Simulation summary

According to PBE+D3, sulfur (#152) (+2.25% biaxial strain in the (0001) plane, other dimensions held) has a strain energy E$_s$ of 1.691 meV/atom and an average in-plane stress (tensile positive) of 0.337 GPa.

According to DFT (PBE), BaSr2Ta3O9 (Cmmm) has a mean density of states in a window of roughly ±0.4 eV centred on E$_F$ of 0.235 states/eV per atom.

According to MACE-MPA-0 (machine-learned potential), Nb$_4$TaN$_5$ (#166) has a formation energy of -0.93 eV atom⁻¹.

According to r2SCAN meta-GGA, grattarolaite (Fe$_3$PO$_7$) (#160) (remark: not the ground state) has a frequency of the lowest Γ-point optical mode (negative values denote imaginary frequencies) of 52.44 1/cm.

At the PBE+D3(BJ) level, In$_4$Ga$_4$SSe$_7$ (#156) shows a hole effective mass (harmonic mean over directions) of 0.214 mₑ.

At the rev-vdW-DF2 level, V$_2$Mo$_2$Se$_3$Te$_5$ (#156) shows a mean density of states in a window of roughly ±0.4 eV centred on E$_F$ of 0.418 states/eV per atom, a spin polarization around the Fermi energy of -19.90 % and a maximum local spin moment of 0.828 Bohr magnetons.

At the DFT (PBE) level, lanthanum yttrium oxide (#156) (+1.5% biaxial strain in the (10-10) plane) shows a strain energy E$_s$ of 1.292 meV/atom and an average in-plane stress (tensile positive) of 0.981 GPa.

According to rSCAN, a 2D sheet of SnReS$_4$ has an E$_{vac}$ − E$_F$ of 5.73 eV.

At the DFT (PBE) level, Li$_4$Pd$_3$AuPb$_4$ (#21) (remark: doubtful: it includes the strain energy of another functional's geometry) shows a formation energy of -0.33 eV atom⁻¹.

At the DFT (PBEsol) level, Al$_3$P$_2$As (#156) (-1.5% uniaxial strain along [0001]) shows a ⟨ε$_⊥$⟩ of 0.334 %.

According to r2SCAN meta-GGA, K$_4$CoGe$_2$O$_7$ (#2) has a maximum local spin moment of 2.630 Bohr magnetons.

As measured, AgI (wurtzite, P63mc) has a shear modulus of 4.39 GPa (298 K, Hill average of measured single-crystal constants, ultrasonic pulse). As measured, AgI (β, P63mc) has a Young's modulus of 12 GPa. At the PBE+D3 level, AgI (Fm-3m) shows a Voigt–Reuss–Hill shear modulus of 12.12 GPa, an aggregate Young's modulus Y (VRH) of 32.86 GPa, a second-order elastic constant C$_{11}$ of 60.30 GPa, a second-order elastic constant C$_{12}$ of 26.93 GPa and a second-order elastic constant C$_{44}$ of 9.76 GPa.

At the r2SCAN meta-GGA level, Ba$_3$BPO$_7$ (#186) (+1.5% uniaxial strain along [0001]) shows a mean atomic volume of 16.3 Å^3/atom.

In experiments on Si3N4 (amorphous), the electron mass is 0.5 m_e (film, approximate value). According to GFN1-xTB (tight binding), β-silicon nitride (at 6 GPa) has a CBM effective mass of 1.24 mₑ.

According to DFT-LDA, Sb2Se2Te (R-3m) (+2% biaxial strain in the (0001) plane, other dimensions held) has a strain energy E$_s$ of 8.177 meV/atom and an average in-plane stress (tensile positive) of 2.284 GPa.

At the DFT (PBE) level, PtNi3Si4 (Pm) shows a mean atomic volume of 13.1 Å^3/atom.

According to DFT (PBEsol), a 2D sheet of WMoS$_4$ has a valence band maximum below the vacuum level of 5.83 eV.

According to DFT (PBE), Ga3ScAl2N6 (P31m) has a CBM effective mass of 0.24 mₑ.

As measured, unstrained BaTiO3 (cubic perovskite, Pm-3m) has a bulk modulus of 200 GPa. According to BLYP, barium titanate (#221) (on the lattice of SrTiO3) has a bulk modulus K of 209 GPa.

At the DFT (PBE) level, double perovskite Ba$_2$ZnOsO$_6$ shows a formation energy of -1.90 eV atom⁻¹.

According to DFT (PBEsol), h-tungsten trioxide (#191) (-1.6% uniaxial strain along [0001]) has a strain energy E$_s$ of 7.823 meV/atom and a uniaxial stress (tension positive) of -10.24 GPa.

According to DFT (PBEsol), Zr3V3C4 (P3m1) has a net magnetic moment μ of 0.20 μ_B/atom.

At the PET-OMat-S+D3(BJ) (machine-learned potential) level, In$_3$P$_2$As (#156) (-1.5% biaxial strain in the (0001) plane) shows a frequency of the lowest Γ-point optical mode (negative values denote imaginary frequencies) of 38.30 1/cm.

According to DFT (PBE), Na$_2$TaNbO$_6$ (#146) (+0.75% uniaxial strain along [0001]) has a theoretical band gap of 2.80 eV.

According to vdW-DF-cx, CsCdSb (P4/nmm) has a second-order elastic constant C$_{33}$ of 32.81 GPa, a second-order elastic constant C$_{44}$ of 6.97 GPa, a Poisson's ratio from the Hill-averaged bulk and shear moduli of 0.278, a longitudinal sound speed in the polycrystalline material of 2.530 km/s, a transverse elastic wave velocity in the polycrystal of 1.404 km/s and a Debye temperature from elastic wave velocities of 141.3 K.

At the AM05 level, Sc$_3$InN$_4$ (#139) shows a theoretical band gap of 0.60 eV.

When V2O5 (Pmmn) at ambient pressure is measured, the band gap is 2.24 eV (single crystal). At the PBE+U+D3(BJ)-ATM level, α-vanadium pentoxide (#59) (at 2 GPa) shows a theoretical band gap of 2.20 eV.

At the DFT (PBE) level, hexagonal FeNiGe (+0.8% biaxial strain in the (11-20) plane) shows a mean atomic volume of 12.3 Å^3/atom.

At the PET-OMat-S (machine-learned potential) level, Ga$_7$As$_6$Sb (#119) shows a bulk modulus K of 57 GPa.

At the DFT (PBEsol) level, GaAl4P4As (R3m) shows a CBM effective mass of 0.33 mₑ.

According to DFT-LDA, alumina (#160) (+0.75% biaxial strain in the (0001) plane) has a strain energy E$_s$ of 1.700 meV/atom and an average in-plane stress (tensile positive) of 4.265 GPa.

At the DFT (PBE) level, CuGaSSe (Pmm2) (+2% biaxial strain in the (001) plane) shows a mean atomic volume of 21.4 Å^3/atom.